Simulation summary

Calculations on Nb on Hf's site next to Sc on Hf's site in monoclinic HfO2 (P21/c) (charge +1, spin 1/2, about C1 symmetry, nucleus: Hf with 7 O at 2.05 to 2.23 Å, 2.23 Å from the atom with the most spin) with r2SCAN on HSE06 geometries (remark: the isotropic part lacks core polarization) yield an A_iso(¹⁷⁷Hf) of -15.2 MHz and an axial part (A∥ − A_iso)/2 of the ¹⁷⁷Hf hyperfine tensor of -0.51 MHz.